Simulation summary

Compound  Case  Method  Remark  Lowest eigenvalue of the saddle-point elastic dipole tensor relative to the orientation-averaged ground state (positive for lattice expansion) [eV]  Intermediate principal component of the activation elastic dipole, saddle point minus orientation-averaged ground state (positive if it expands the crystal) [eV]  Largest principal value of the saddle-point elastic dipole tensor relative to the orientationally averaged ground-state dipole tensor (positive for lattice expansion) [eV]
fluorite CaF<sub>2</sub>  migration of the tin interstitial, path: the lowest for long-range travel, charge +2  GGA-PBEsol  depends on the cell's size; a rival form or path lies close; not checked against measurements  0.0  2.4  5.5